First-principles data

With r2SCAN, we obtain for a complex of an O dopant on a N site and a B dopant on an Al site in wurtzite aluminum nitride (defect charge -1, near-Cs geometry, strictly C1) an average B–N bond length over 3 bonds to the defect B of 1.677 Å, an average O–Al bond length over 3 bonds to the defect O of 1.824 Å and a total magnetic moment (spin contribution) of 0 Bohr magnetons.